| Formula | Symmetry | Case | Method | Remark | Result |
|---|---|---|---|---|---|
| InAlP2 | P-4m2 | Gd on Al's site | r²SCAN | - | gadolinium Bader net charge at a total defect charge of 0 1.73 e |
| Tl-doped GaAs (F-43m, 3.4×10²⁰ cm⁻³, 1.56% of Ga sites substituted) | - | periodic array of neutral dopants, at the undoped r2SCAN lattice, no spin-orbit coupling | r²SCAN | not checked against measurements | Ω_cell × rms electron–dopant matrix element Mkk′ for k and k′ 0.96 Å⁻¹ apart at 0.43 eV from the band edge 12 eV Å³ |
| Mn_Mo–H_ad complex in free-standing monolayer 2H-MoTe2 | - | - | r²SCAN+rVV10 | - | stable defect charge q (EF = midgap) 0.00 e |
| amorphous ternary oxide containing gallium and zinc in a mole ratio of 1 to 5 | - | O atom (bonded to 4 Zn at 1.91 to 2.05 Å) (the lower in coupling of 2 such), defect-free, quenched sample 6 | r²SCAN with semicore states | such values missed their lab check; a learned potential made the glass | ¹⁷O QCC (C_Q) 1.76 MHz |
| germanium (100) surface in the 2×1 reconstruction with one fluorine atom at each end of every dimer | - | etch step (*Ge)GeF3 + H2O(g) → *GeH + GeF3(OH)(g) (H2O breaking the last Ge-Ge back bond; once the site has reacted with 2 F2), 1.28 nm² cell | rev-vdW-DF2//r²SCAN+rVV10 | not checked against measurements | E_ads of the reactant (negative if bound) -0.88 eV |
| amorphous ternary oxide containing gallium and zinc in a mole ratio of 5 to 1 | - | O atom (bonded to 3 Ga; 2.61 Å from the defect) at an O vacancy with two H 2.7 and 4.2 Å away (charge +2; as one H on metal and a hydroxyl; the missing O was bonded to 3 Ga; the metals nearest to the vacant site are Ga at 2.0 Å, Ga at 2.1 Å, Ga at 2.4 Å, Ga at 2.8 Å and Ga at 3.4 Å) | r²SCAN | not checked against measurements; a learned potential made the glass; without the cell's charged background, about 0.2 eV higher per unit of positive charge; with the core hole its sign may differ | O 1s binding energy shift without final-state effects, relative to the O average in the defect-free film -0.42 eV; defect-induced initial-state shift in the O 1s binding energy of the same atom 0.10 eV |
| rutile (titanium dioxide) | - | Mn_Ti, charge -1, spin 2, about D2h symmetry, nucleus: Mn with 6 O at 1.94 to 2.09 Å, part of the defect and with the most spin | r²SCAN on HSE06 geometries | not checked against measurements | CQ(⁵⁵Mn) -40.3 MHz |
| Lu-doped layered hexagonal GaN (33.3% of cation sites, layers held flat) | - | clamped to the wurtzite phase's (0001) plane at +2% biaxial strain, one quasi-random Ga32Lu16N48 cell | HSE06 on r²SCAN+rVV10 geometries | this method missed its lab check | computed energy band gap (counting any defect levels) 2.47 eV |
| alpha-Al2O3 | R-3c | C on O's site next to La on Al's site, charge 0, atom: C with 1 O at 1.71 Å, 3 Al at 1.90 to 1.98 Å and 1 La at 2.19 Å, part of the defect | r²SCAN | - | ground-state Bader charge of C -1.56 e |
| alpha-quartz germanium dioxide | #152 | (Al_Ge + Si_Ge) complex, charge 0, spin 1/2, about C1 symmetry, nucleus: Al with 4 O at 1.70 to 1.87 Å, part of the defect, 1.87 Å from the atom with the most spin | HSE06 | HSE06, which gave the structure, may spread the hole too far; the isotropic part lacks core polarization | isotropic component of the aluminum-27 hyperfine interaction -23.6 MHz; axial part b of the aluminum-27 hyperfine interaction (A∥ = A_iso + 2b) 0.92 MHz |
| amorphous ternary oxide containing indium and zinc in a mole ratio of 1 to 1 | - | O atom (bonded to 4 Zn; 2.55 Å from the defect) at an O vacancy with one H 2.2 Å away (charge -1; as H on metal; the missing O was bonded to 2 In and 1 Zn; the metals nearest to the vacant site are Zn at 1.7 Å, In at 1.7 Å, In at 1.9 Å, Zn at 3.1 Å and Zn at 3.5 Å) | HSE06 on r²SCAN geometries | such values missed their lab check; a learned potential made the glass; it may ionize in a larger cell; metals trap two of the electrons, and in HSE06 such forms are almost never as stable as charge +1 | ¹⁷O QCC (C_Q) -1.18 MHz |
| gallium aluminum arsenide (Ga7AlAs8) | #216 | P_i, an ordered alloy | r²SCAN with HSE06 band edges | a lower state may be missing | highest stable defect charge state 1 e; q_min (lowest stable charge state) -1 e |
| fluorinated monoclinic HfO2(001), with 7.6 bridging F per nm² | - | C atom (bonded to 3 H and Si, and to Hf of the surface) of intact adsorbed SiMe3(NHSiMe3), coverage 0.95 per nm² | PBEsol ΔSCF on r²SCAN+rVV10 geometries | its lab check passed, but had no case like this; one of several forms of this termination; the surface is metastable, as it has a lower form | EB(C 1s) (adsorbate-free surface E_vac = 0, calibrated to one experimental line) 289.55 eV |
| amorphous In-Ga oxide (In:Ga = 1:5) | - | O atom (neighbours Ga at 1.87 Å (which has 4 O), Ga at 1.88 Å (5 O), Ga at 1.90 Å (3 O); 2.64 Å from the defect) at interstitial H (charge -1; as H on metal; nearest metals Ga at 1.5 Å, Ga at 3.0 Å, Ga at 3.0 Å, Ga at 3.2 Å and Ga at 3.3 Å) | LAK on r²SCAN geometries | such values missed their lab check; a learned potential made the glass; usually not the lowest form at this charge | ¹⁷O QCC (C_Q) 5.33 MHz; quadrupolar asymmetry parameter ηQ 0.30 |
| AlSb | F-43m | recoiling Sb atom, bonded to 4 Al, 144-atom cell at 0 K, kicked along [1 0.08 0.09], 55° from pointing at a bonded neighbour, on a line that passes 1.6 Å from the Al atom 4.9 Å ahead | r²SCAN molecular dynamics | not checked against measurements; from the kinematics of one head-on collision with a free atom | threshold Xe ion energy for any lasting displacement damage 13.7 eV; knock-on threshold Eth (incident electron energy, any stable defect) 508 keV |
| V2AlC | P63/mmc | interstitial Fe | r²SCAN | not checked against measurements | E_sol(Fe) vs. bulk Fe 3.12 eV |